CoRh2 (Immm); DFT-r2SCAN; ρ: 11.10 g cm⁻³; energy relative to the most stable decomposition products: 81 meV per atom; energy of cohesion: 5.14 eV atom⁻¹; total DOS at the Fermi energy: 1.16 per eV per atom
MoScSi (P-62m, No. 189); DFT-r2SCAN; modulus of rigidity: 78 GPa; modulus of elasticity: 198 GPa